Computed values

- orthorhombic Pd4Au5 intermetallic (Immm), (001) facet, t_film = 11.9 Å: EAM (force field) surface energy 1.35 J/m²